Computed values

formula & case & functional & remark & E_B(Zn 2p3/2) (adsorbate-free surface E_vac = 0, calibrated to one experimental line) [eV] \\
\hline
hydroxylated wurtzite ZnO(0001), with 5.6 bridging OH per nm² & surface Zn atom (bonded to 3 O, and to S of the adsorbate; 1.1 Å below the adsorbate-free surface's top heavy atom) beside reacted H2S (split into SH (on Zn) and H (on O)), coverage 0.92 per nm² & r2SCAN ΔSCF on r2SCAN+rVV10 geometries & its lab check passed, but had no case like this; the slab has an unscreened polarization field; the slab's own field lowers the top's lines by roughly 0.2 eV against the substrate's; its calibration, in a metal, may not carry over; other products may be lower & 1024.46 \\
bare amorphous InGaZnO4 & surface Zn atom (bonded to 4 O; 1.6 Å below the adsorbate-free surface's top heavy atom) beside reacted Ta(NMe2)5 (split into C8H24N4Ta (on Ga and O) and C2H6N (on Ga)), coverage 0.86 per nm² & HSE06 ΔSCF on r2SCAN+rVV10 geometries & its lab check passed, but had no case like this; one small patch, and a learned potential made the glass; its calibration, in a metal, may not carry over; other products may be lower & 1027.18 \\